DFT results

According to DD-r²SCANH with spin-orbit coupling, HfZrSe2S2 (P3m1) has a calculated bandgap of 1.33 eV.
At the r²SCAN level, WMn2B2 (I4/m) shows a V/N of 10.0 Å^3/atom.
According to r²SCAN, EuSeO3 (No. 31) (remark: the magnetic order is undecided) has a net spin moment of 1.40 μ_B/atom.
According to r²SCAN, the Li-Cu-Au compound LiCuAu2 (No. 123) has a V/N of 14.5 Å^3/atom.
At the r²SCAN level, GdIn3 (Pm-3m) shows a net spin moment of 0.00 μ_B/atom.
According to r²SCAN, MgMnPF (No. 129) has a net spin moment of 0.00 μ_B/atom.
According to r²SCAN, Li2MgTl (Fm-3m) has a theoretical density of 5.35 g/cm3, an energy relative to the most stable decomposition products of 27 meV per atom, an E_coh of 1.96 eV atom⁻¹ and a Fermi-level density of states of 0.29 per eV per atom.
At the r²SCAN+D4 level, AsHCl2 (No. 19) shows a V/N of 22.0 Å^3/atom.
At the r²SCAN level, the Y-Sn compound Y3Sn (No. 82) shows an E_form of -0.52 eV atom⁻¹.
At the HSE level, potassium magnesium chromium fluoride (KMgCr2F9) (No. 156) shows a Heyd–Scuseria–Ernzerhof (HSE06) energy gap E_g of 5.46 eV.
According to DD-r²SCANH with spin-orbit coupling, NaBiAl2O6 (R3) has an offset of the lowest direct gap above the band gap computed with DD-r²SCANH of 0.24 eV.
According to r²SCAN+rVV10, cobalt dioxide (CoO2) (No. 87) has a net spin moment of 0.00 μ_B/atom.
At the HSE level, lithium vanadium oxide (LiVO2) (No. 88) shows a V/N of 8.9 Å^3/atom.
At the r²SCAN level, thallium uranium oxide (Tl2U2O7) (No. 12) shows a bulk modulus B of 50 GPa.
According to r²SCANh, thallium barium mercury fluoride (Tl2BaHgF6) (No. 148) has a V/N of 20.6 Å^3/atom.
According to r²SCAN+rVV10, RbAlSb2 (P21) has a net spin moment of 0.00 μ_B/atom.
At the r²SCAN level, beryllium niobium vanadium nitride (Be6Nb2VN9) (No. 1) shows a calculated bandgap of 2.13 eV.
According to r²SCAN+U+V, potassium chromium fluoride (K2CrF5) (No. 123) (element: Cr) has an average linear-response Hubbard U (r2SCAN) of 4.91 eV and a r2SCAN linear-response inter-site V averaged over the ligands of 1.65 eV.
At the the learned potential PET-MAD, at its own relaxed structure and not DFT's level, scandium rhodium iridium silicide (Sc6Rh8Ir8Si7) (No. 225) shows a V_0 (MLIP-relaxed structure) of 14.90 Å^3/atom, a ML-potential energy of formation for structures optimised with the same potential of -0.971 eV atom⁻¹ and a machine-learned force field energy above the hull of competing phases at MLFF-optimised geometries of 60 meV per atom.
At the r²SCAN level, CsMnO4 (I41/amd) shows an E_form of -1.59 eV atom⁻¹.
At the r²SCAN+rVV10 level, CsCu3Se2 (C2/m) shows a V/N of 21.1 Å^3/atom.
At the r²SCAN+rVV10 level, lithium pyrosilicate (Li6Si2O7) (No. 113) shows a theoretical density of 2.25 g/cm3, an energy relative to the most stable decomposition products of 69 meV per atom and an E_coh of 5.21 eV atom⁻¹.
According to r²SCAN+rVV10 with independent particles and HSE06's gap, at long wavelengths, LiPbF3 (P63) (gap: HSE06, wavelength: 589, thickness: 500) has a zero-frequency IPA refractive index n(0) of 1.77 and a long-wavelength birefringence in the independent-particle approximation of 0.017.
At the r²SCAN+D4 level, WTe2O7 (No. 31) shows a V/N of 15.7 Å^3/atom.
At the r²SCAN+rVV10 level, barium technetium iodide (BaTcI6) (No. 166) shows an E_form of -0.84 eV atom⁻¹.
At the r²SCAN+U level, zinc iron oxide (ZnFeO2) (No. 12) shows a V/N of 10.0 Å^3/atom.
According to r²SCAN, hafnium carbide (Hf5C4) (No. 164) (NSP calculation) has an E_form of -0.98 eV atom⁻¹.
At the r²SCAN level, barium lanthanum antimonide (Ba2LaSb4) (No. 166) shows an E_form of -1.06 eV atom⁻¹.
At the r²SCAN level, CaMg2GaN3 (P63mc) shows a theoretical density of 3.77 g/cm3, an energy relative to the most stable decomposition products of 25 meV per atom and an E_coh of 4.12 eV atom⁻¹.
According to derived from the RPA on formation and cohesion (on PBEsol's orbitals), copper aluminum sulfide (Cu3AlS4) (No. 121) has a RPA-calculated energy of formation per atom of sulfur of -1.15 eV.
According to r²SCAN+rVV10, MnNi6GeTe (No. 63) (remark: the magnetic order is undecided) has a maximum local moment m_max of 3.57 μ_B and a spin polarization ratio at the Fermi energy (absolute value) of 0.0 %.
According to r²SCAN+D4, phosphorus trifluoride (PF3) (No. 198) has a magnitude of the lattice energy of 24.4 kJ/mol and a lattice energy without dispersion correction of 11.3 kJ/mol.